Calculated properties

When CdGeN2 (space group P3m1) (+3% biaxial strain in the (10-10) plane) is calculated with PBEsol, the c lattice constant is 5.949 Å, the density is 6.369 g/cc, the average nearest-neighbor distance ⟨dNN⟩ is 1.928 Å, the d_min(Cd–first shell) is 2.182 Å, the distance from Cd to its farthest first-shell neighbor is 2.343 Å and the ε⊥ (normal to the (10-10) plane) is -2.661 %.
We ran SCAN on Ge2SbScTe5 (space group P3m1) (remark: doubtful: it includes the strain energy of another functional's geometry) and found that its ΔEf is -0.41 eV atom⁻¹.
We ran PBE+D3(BJ) on ZrV2SSe5 (space group P3m1) (under biaxial strain of -3.6% in the (0001) plane, other dimensions fixed) and found that its DOS near EF (about ±0.2 eV) is 0.476 states/eV per atom, its spin polarization near EF is 0.61 %, its max. atomic spin moment ms is 0.675 Bohr magnetons, its ΔE vs. the undeformed cell is 20.07 meV per atom and its mean in-plane stress σ∥ (positive = tensile) is -4.726 GPa.
We ran PBE on CuNbO3 (space group R-3c) and found that its bulk elastic modulus is 208 GPa.
When Ca3GeS (space group Pnma) is calculated with MACE-MPA-0 (machine-learned potential), the Debye temperature from elastic constants is 295.0 K.
When ordered Ta0.5Nb0.5Al3 (space group Cmmm) (under biaxial strain of -0.75% in the (010) plane) is calculated with LAK, the DOS near EF (about ±0.2 eV) is 0.115 states/eV per atom.
We ran r2SCAN on Ga7AlP8 (space group P3m1) and found that its mean atomic volume is 20.6 Å3/atom.
When L12 Pt3Zn (space group Pm-3m) (+3% uniaxial strain along [001]) is calculated with AM05, the calculated bandgap is 0.00 eV.